Computed values

We ran r²SCAN on Sc5Mn4Pd in P4/mmm and found that its ρ is 4.767 g cm⁻³, its mean nearest-neighbour (NN) spacing is 2.910 Å, its length of lattice vector a is 3.377 Å, its c is 16.83 Å and its avg. NN distance at the Mn site (8 neighbors) is 2.933 Å.

We ran HISS on LaNiO6Br in P312 (remark: not the ground state) and found that its bulk modulus B is 150 GPa.

When Ni2SrP2 in I4/mmm, tetragonal ((110) in-plane biaxial strain of +2.4%, no out-of-plane cell relaxation) is calculated with HSE06, the D(E) averaged from about 0.2 eV below to about 0.2 eV above E_F is 0.435 states/eV per atom, the strain energy is 8.924 meV/atom and the average in-plane normal stress (+ tensile, − compressive) is 3.455 GPa.

When Al2Ir2Fe2MnTi in P-4m2, tetragonal (P-4m2-ordered, unlike-pair fraction 100%) is calculated with rMS-RPBEl, the net magnetic moment μ is 0.4 Bohr magnetons per atom.

When PdCoIr2Si2 in P3m1, trigonal ((0001) biaxial strain, ε = -1%) is calculated with r2SCAN+rVV10, the volume is 13 Å³/atom.

When GaAu2Mg in P63/mmc, hexagonal is calculated with WC, the D(E) averaged from about 0.2 eV below to about 0.2 eV above E_F is 0.219 states/eV per atom.

When AgBC4N4 (silver tetracyanoborate) in P-43m, cubic is calculated with PBEsol, the calculated electronic band gap is 4.2 eV.

When MnAl (manganese aluminum) in Pm-3m, cubic (parallel spins) is calculated with PBEsol, the length of lattice vector a is 2.914 Å, the ρ is 5.495 g cm⁻³ and the mean nearest-neighbour (NN) spacing is 2.524 Å. Experiment gives MnAl (CsCl type, Pm-3m) a = 2.98 Å. Experiment gives MnAl (τ (L1_0), P4/mmm) a density of 5.2 g/cm³.

We ran PET-MAD-S 1.6 (machine-learned potential) on Ru3YSi2 in P6/mmm, hexagonal ((10-10) in-plane biaxial strain of +2%, no out-of-plane cell relaxation) and found that its strain energy is 17.27 meV/atom and its average in-plane normal stress (+ tensile, − compressive) is 8.407 GPa.

When Cd3Sn2Te5 in R-3m, rhombohedral is calculated with PET-OMat-S (machine-learned potential), the heat of formation is -0.3 eV atom⁻¹.

We ran PET-MAD-S 1.6 (machine-learned potential) on PbAg2BeS4 in I-42m, tetragonal and found that its elastic stiffness c44 is 25.99 GPa, its Voigt-Reuss-Hill Poisson ratio ν_VRH is 0.356, its longitudinal wave velocity of the polycrystalline aggregate is 3.987 km s⁻¹, its transverse wave speed c_T in a polycrystalline solid is 1.884 km s⁻¹ and its Debye temperature from elastic wave velocities is 225.3 K.

When tetragonal lutetium digermanate is calculated with OFR2 (remark: doubtful: it includes the strain energy of another functional's geometry), the heat of formation is -2.7 eV atom⁻¹.